Within r²SCAN+rVV10, substitutional Co on the Pt site (6-fold site) in CaCu5-type SrPt5 (substituted fraction x = 1/30) is found to have a DOS within ~0.4 eV of E_F of 0.685 states/eV per atom, a spin polarization near E_F of -7.98 % and a largest on-site spin moment of 2.116 μ_B.
monoclinic PdCuAu3 in Cm was studied in EAM (force field), where its K_0 equals 163 GPa.
tetragonal Fe2Rh8Zn2Sn3Pb in I4/mmm was studied in BEEF-vdW, where its DOS within ~0.4 eV of E_F equals 0.630 states/eV per atom, its spin polarization near E_F equals -52.89 % and its largest on-site spin moment equals 3.084 μ_B.
Within r²SCAN+SOC, substitutional W on the Ti site in D022 TiAl3 (substituted fraction x = 1/9) is found to have a DOS within ~0.4 eV of E_F of 0.373 states/eV per atom.
Substitutional Sr on the Bi site (site 2 of 2) in trigonal GeBi4Te7 in P-3m1 (substituted fraction x = 1/16) was studied in MACE-MPA-0 (machine-learned potential) (remark: doubtful: it includes the strain energy of another functional's geometry), where its substitution energy equals -2.30 eV.
Within MACE-MPA-0 (machine-learned potential), a neutral Al antisite on the Sc site in hexagonal Sc2Cu3Al in P63/mmc (36-atom cell, chemical potentials of the pure elements) is found to have an energy of formation of 0.29 eV.
orthorhombic Sc5ZrRu6 in Immm was studied in PBEsol, where its calculated electronic band gap equals 0.00 eV.
Within r2SCAN, orthorhombic Hf2ZrPt3Al3 in Amm2 (remark: doubtful: the cell and its end members may not have kept one structure) is found to have a mixing enthalpy with respect to P-62m HfPtAl and P-62m ZrPtAl of -4.193 meV per atom.
Within rMS-RPBEl, a (001)-oriented monoclinic Ti2Ta2C3 surface in C2/m (15.5-Å-thick slab) (remark: doubtful: it includes the strain energy of another functional's geometry) is found to have a surface energy γ of 2.27 J m-2.
Within r2SCAN, Rh substituting for Si in Hf3Si2 in P4/mbm (1 in 12) is found to have a unit-cell parameter a of 7.008 angstrom, a c lattice constant of 3.678 angstrom, a mean dopant–neighbour distance over the 9 closest atoms of 2.753 angstrom and a relative change in mean atomic volume of 0.704 %.
The neutral Sc vacancy (site 5 of 6) in orthorhombic YSc6GaN8 in Pmm2 (supercell of 32 atoms) was studied in r²SCAN+D3(BJ) (remark: doubtful: the moment doesn't fit the electron count, so bands are partly filled on this k-mesh), where its total spin moment m_s of the cell equals 2.251 μ_B and its largest on-site spin moment equals 0.433 μ_B.
ScGe2TaO8 in I-4m2 was studied in vdW-DF2, where its electron band mass equals 0.48 m₀.
Within r2SCAN, Cu substituting for Pd in RuPt6Pd in P4/mmm (1 in 4) is found to have a DOS within ~0.4 eV of E_F of 1.335 states/eV per atom.
Within vdW-DF3-opt1, a (110)-oriented orthorhombic Sc2Ag2Al surface in Cmmm (8.4-Å-thick slab) (remark: doubtful: it includes the strain energy of another functional's geometry) is found to have a surface energy γ of 1.63 J m-2.
tetragonal PtNi3Al4 in I4/mmm was studied in PBEsol, where its DOS within ~0.4 eV of E_F equals 0.425 states/eV per atom.
Substitutional Br on the F site (6-fold site) in tetragonal Rb2PdF5 in P4/mmm (substituted fraction x = 1/20) was studied in r2SCAN, where its substitution energy equals 2.42 eV.
Substitutional Ni on the Zn site in orthorhombic CsYZnTe3 in Cmcm (substituted fraction x = 1/6) was studied in r2SCAN, where its unit-cell parameter a equals 4.403 angstrom, its unit cell dimension b equals 17.06 angstrom, its c lattice constant equals 11.74 angstrom, its mean dopant–neighbour distance over the 4 closest atoms equals 2.629 angstrom and its relative change in mean atomic volume equals -0.538 %.
Within HSE06, P substituting for N (next to 4 Ti) in ZrTi2N2O3 in C2/m (1 in 12) is found to have a unit-cell parameter a of 10.22 angstrom, a unit cell dimension b of 3.968 angstrom, a c lattice constant of 9.981 angstrom, a mean dopant–neighbour distance over the 4 closest atoms of 2.398 angstrom and a relative change in mean atomic volume of 2.636 %.
a (110)-oriented tetragonal CoNiCu3Al5 surface in P4mm (6.2-Å-thick slab) was studied in r²SCAN+rVV10, where its work function Φ equals 4.82 eV.
Within HSE06, neutral interstitial Sn in triclinic Sn3Ge3Si8 in P1 (supercell of 42 atoms) is found to have a DOS within ~0.4 eV of E_F of 0.064 states/eV per atom.
Within LDA, a (11-20)-oriented hexagonal VS surface in P-6m2 (10.9-Å-thick slab) (remark: doubtful: it includes the strain energy of another functional's geometry) is found to have a surface energy γ of 1.91 J m-2.
Substitutional Cu on the Pt site (site 1 of 4) in monoclinic CoPt7Ni6 in C2/m (substituted fraction x = 1/21) was studied in PBEsol (remark: doubtful), where its total spin moment m_s of the cell equals 24.3 μ_B.
tetragonal Ca2Zn11CuGe4 in I4/mmm was studied in PBEsol, where its formation energy equals -0.19 eV/atom.
Within r2SCAN, substitutional Pd on the Ru site in tetragonal Ca2Ru2O7 in I41/amd (substituted fraction x = 1/8) is found to have a substitution energy of 2.09 eV.